Calculated properties

Substitutional cobalt on the copper site (8-fold site) in FeCuSb (R3m) (1 in 8) was studied in hybrid DFT (HSE06) (remark: doubtful), where its total spin magnetic moment of the cell equals 24.85 Bohr magnetons.